First-principles data

Calculations on a V_O–N complex near the m-HfO2(001)/a-SiO2 interface (within monoclinic HfO2, 2.5 Å away from interface no. 1) with HSE06 (remark: one site in one model; this method missed its lab check) yield an E_t − E_V (+2/-1, m-HfO2) of 1.73 eV.